Computed values

Q: What does DFT (LDA) give for the (0001) magnesium zirconate surface [R3̄] (9.4 Å film)?
A: The ionization potential (IP) is 5.7 eV.

Task: estimate the DFT (r2SCAN) result for the (100) Cs₂SnCl₃Br surface [I4mm] (5.5 Å film).
Answer: ionization potential (IP) 5.0 eV

Task: estimate the hybrid DFT (HSE06) result for the (112̄0) CsPbTlCl₆ surface [P312] (14.4 Å film).
Answer: ionization potential (IP) 7.6 eV

Q: What does AM05 give for the (010) AgIn₂Te₃I surface [Cm] (11.1 Å film)?
A: The ionization potential (IP) is 4.8 eV.

Task: estimate the r²SCAN+rVV10 result for oxygen-site arsenic (1-fold site) in a sheet of zirconium tungstate (1 in 24) (remark: doubtful).
Answer: ionization potential (IP) 6.8 eV

Q: What does PBEsol+D3(BJ) give for the (010) BaAu₂GeTe₄ surface [I222] (11.9 Å film)?
A: The ionization potential (IP) is 5.4 eV.

Q: What does PBEsol+D3(BJ) give for a (001) surface slab of CuBiO₃ (about 13 Å thick (on the ordered crystal's own axes), with As for the outermost Bi)?
A: The ionization potential (IP) is 6.3 eV.

Q: What does r²SCAN-L give for the (001) tin monosulfide surface [P4/nmm] (11.8 Å film)?
A: The ionization potential (IP) is 4.6 eV.
In the lab, SnS (Pnma) shows an ionisation energy of 4.71 eV (single crystal, 300 K, XPS).

Q: What does AM05 give for the (101) surface of scheelite-type CaMoO4 [I41/a] (14.2 Å film)?
A: The ionization potential (IP) is 5.9 eV.

Q: What does r²SCAN+rVV10 give for the (112̄0) Al₄P₂AsSb surface [P3m1] (6.0 Å film)?
A: The ionization potential (IP) is 5.4 eV.

Q: What does HSEsol give for the (110) chalcopyrite copper gallium diselenide surface (7.9 Å film)?
A: The ionization potential (IP) is 5.9 eV.

Q: What does HSE03 give for the (101̄0) Sn₂NiF₆ surface [P3̄] (10.1 Å film)?
A: The ionization potential (IP) is 6.9 eV.

Q: What does hybrid DFT (HSE06) give for the (101) surface of Li2GeF6 [P42/mnm] (8.1 Å film)?
A: The ionization potential (IP) is 10.6 eV.

Q: What does DFT (r2SCAN) give for the (11-20) surface of Ba4CaTe5 [R-3m] (4.8 Å film)?
A: The ionization potential (IP) is 4.6 eV.

Q: What does DFT (r2SCAN) give for the (100) InAl₄P₂As₃ surface [Imm2] (8.0 Å film)?
A: The ionization potential (IP) is 5.4 eV.

Task: estimate the HSE12 result for the (010) Cs₂BaCd₂Te₄ surface [C2/m] (9.4 Å film).
Answer: ionization potential (IP) 4.4 eV

Q: What does DFT (PBEsol) give for the (110) GeSi₂ surface [I4₁/amd] (12.4 Å film, hydrogen-capped)?
A: The ionization potential (IP) is 4.8 eV.

Q: What does DFT (PBEsol) give for the (010) magnesium ditelluride surface [Pnnm] (17.6 Å film)?
A: The ionization potential (IP) is 4.7 eV.

Q: What does hybrid DFT (HSE06) give for the (110) surface of Tl5Br4I [I4/mmm] (10.0 Å film)?
A: The ionization potential (IP) is 5.7 eV.

Task: estimate the HSE12s result for cadmium-site zinc in a sheet of cadmium bromide (1 in 12).
Answer: ionization potential (IP) 8.3 eV

Q: What does hybrid DFT (HSE06) give for the (010) CsGeTaS₅ surface [P1̄] (13.2 Å film)?
A: The ionization potential (IP) is 5.7 eV.

Task: estimate the DFT (PBEsol) result for the (112̄0) MgZn₂O₃ surface [P3̄m1] (7.5 Å film).
Answer: ionization potential (IP) 4.8 eV

Q: What does DFT (PBEsol) give for the (112̄0) Al₅As₂Sb₃ surface [R3m] (4.2 Å film)?
A: The ionization potential (IP) is 5.3 eV.

Q: What does HSE12s give for the (112̄0) SrGeTeO₆ surface [P312] (10.2 Å film)?
A: The ionization potential (IP) is 8.2 eV.